S vacancy decorated with 2 H atoms in the interfacial region of amorphous HfO2 on monolayer MoS2, 1.5 Å into the monolayer MoS2 from interface 1 by HISS (remark: one site in one model; shallow levels aren't counted; the passivant doesn't stay bonded at the defect; its depth differs with its charge; a broken-symmetry spin state) => lowest-energy charge state when the Fermi level lies at the monolayer MoS2 valence-band edge 3 e, most stable charge state for EF at the CBM of single-layer MoS2 0.00 e
S vacancy with added H near the interface of h-BN on monolayer MoS2, 1.5 Å into the monolayer MoS2 from interface 1 by HSE06+D3(BJ) (remark: one site in one model; shallow levels aren't counted; includes a wider rearrangement of the stack) => lowest-energy charge state when the Fermi level lies at the monolayer MoS2 valence-band edge 1 e, most stable charge state for EF at the CBM of single-layer MoS2 -1 e